compound	case	theory	remark	¹⁷O quadrupolar coupling constant C_Q [MHz]	quadrupole asymmetry parameter η
reduced-density amorphous InGaZnO₄ (ρ = 5.53 g cm⁻³)	O atom (bonded to 2 In and 1 Ga; to 2 In and 2 Ga without the defect; 2.48 Å from the defect) at an O vacancy (charge +2; the missing O was bonded to 2 In and 1 Zn; nearest metals In at 2.2 Å, In at 2.4 Å, Zn at 2.6 Å, Zn at 3.7 Å and Zn at 3.7 Å)	r²SCAN	such values missed their lab check; a learned potential made the glass	-4.89	0.62